Calculated properties

formula; method; remark; result
an adatom of Br on free-standing monolayer h-BN; rev-vdW-DF2; -; stable defect charge q (E_F = midgap) -1 e
ReF₅ + O⁻ channel of DEA to gaseous ReOF₅; B2GP-PLYP-D3(BJ)//ωB97X-D3(BJ); not checked against measurements; thermochemical threshold at 0 K 3.97 eV